Compound	Space group	System	Theory	Remark	Result
dimolybdenum nitride	I41/amd	freestanding 0.48-nm-diameter nanowire oriented along the [110] direction, Mo6N3 per period, 9 atoms in total	DFT (r2SCAN)	partly reconstructed from the ideal cut; magnetic here, unlike the bulk, perhaps spuriously	average bond length change upon relaxation from the ideal cut -0.6 %; maximum wire width measured from nucleus to nucleus 3.3 Å
TaP	I41md	free-standing 1.2 nm diameter [100] nanowire, 24 atoms per repeat, as Ta12P12	DFT (r2SCAN)	magnetic here, unlike the bulk, perhaps spuriously	average bond length change upon relaxation from the ideal cut -0.8 %